{"compound": "CdI3", "space_group": "C2", "method": "r²SCAN", "remark": "doubtful: two programs disagree under PBEsol", "extinction coefficient at 589 nm": 0.004}
{"compound": "Pb4SSe2Te", "space_group": "Cmme", "method": "MN12-SX", "remark": "doubtful", "extinction coefficient at 589 nm": 0.638}
{"compound": "TiP-type HfAs", "space_group": "P63/mmc", "method": "r²SCAN", "remark": "doubtful: two programs disagree under PBEsol", "extinction coefficient at 589 nm": 3.081}
{"compound": "WC", "space_group": "P4/nmm", "method": "PBEsol", "remark": "doubtful: two programs disagree under PBEsol", "extinction coefficient at 589 nm": 3.833, "extinction coefficient at 193 nm": 2.083}
{"compound": "KBaHgSb", "space_group": "P-43m", "method": "PBEsol", "remark": "doubtful", "extinction coefficient at 589 nm": 3.535}
{"compound": "Ti4Co3IrP4", "space_group": "P-43m", "method": "PBEsol", "remark": "doubtful: two programs disagree under PBEsol", "extinction coefficient at 589 nm": 0.566}
{"compound": "Na2TaVS4", "space_group": "P-6", "method": "PBEsol", "remark": "doubtful: two programs disagree under PBEsol", "extinction coefficient at 589 nm": 1.937}
{"compound": "In7N2P5", "space_group": "I-4m2", "method": "PBEsol", "remark": "doubtful", "extinction coefficient at 589 nm": 0.813}
{"compound": "In4Al2Sb3As3", "space_group": "P-4m2", "system": "-2.4% biaxial strain parallel to (001)", "method": "HSE06", "remark": "doubtful", "extinction coefficient at 589 nm": 0.496}
{"compound": "MnP-type MoAs", "space_group": "Pnma", "method": "PBEsol", "remark": "doubtful: two programs disagree under PBEsol", "extinction coefficient at 589 nm": 2.243}
{"compound": "B7N2P5", "space_group": "I-4m2", "method": "HSE06", "remark": "doubtful", "extinction coefficient at 589 nm": 0.044}
{"compound": "In5GaAs3Sb3", "space_group": "Pmm2", "method": "r²SCAN", "remark": "doubtful", "extinction coefficient at 589 nm": 1.199}
{"compound": "CrW3C2N2", "space_group": "P-6m2", "method": "PBEsol", "remark": "doubtful: two programs disagree under PBEsol", "extinction coefficient at 589 nm": 3.346, "extinction coefficient at 193 nm": 2.162}
{"compound": "CaYPd4Si2P2", "space_group": "P4mm", "system": "+3% axial strain in the [110] direction", "method": "r²SCAN", "remark": "doubtful", "extinction coefficient at 589 nm": 2.381}
{"compound": "Zn5HgTe6", "space_group": "P1", "method": "r²SCAN", "remark": "doubtful: two programs disagree under PBEsol", "extinction coefficient at 589 nm": 0.901}
{"compound": "W3MoO12", "space_group": "I4mm", "system": "+1.2% axial strain in the [100] direction", "method": "HSE06", "remark": "doubtful", "extinction coefficient at 589 nm": 0.015}
{"compound": "V2MoGe2Si4", "space_group": "C2", "system": "P = 6 GPa", "method": "PBEsol", "remark": "doubtful: two programs disagree under PBEsol", "extinction coefficient at 589 nm": 2.425}
{"compound": "Ti3Ge", "space_group": "Pm-3n", "method": "r²SCAN", "remark": "doubtful: two programs disagree under PBEsol", "extinction coefficient at 589 nm": 3.464}
{"compound": "HfPt2Se6", "space_group": "C2/m", "method": "HSE06+D3(BJ)", "remark": "doubtful", "extinction coefficient at 589 nm": 1.225}
{"compound": "tetragonal Cr2B", "system": "+2% axial strain in the [001] direction", "method": "r²SCAN", "remark": "doubtful: two programs disagree under PBEsol", "extinction coefficient at 589 nm": 3.834}
{"compound": "In6NSb5", "space_group": "Pmmm", "method": "PBEsol", "remark": "doubtful", "extinction coefficient at 589 nm": 5.389}
{"compound": "HNiTe2", "space_group": "Pmn21", "method": "LAK", "remark": "doubtful", "extinction coefficient at 589 nm": 2.299}
{"compound": "FeCo4Ga5", "space_group": "P4/mmm", "method": "PBEsol", "remark": "doubtful: two programs disagree under PBEsol", "extinction coefficient at 589 nm": 2.897, "refractive index at 193 nm": 2.491}
{"compound": "PbGe2Si5", "space_group": "Pmm2", "system": "P = 4 GPa", "method": "r²SCAN", "remark": "doubtful", "extinction coefficient at 589 nm": 0.530}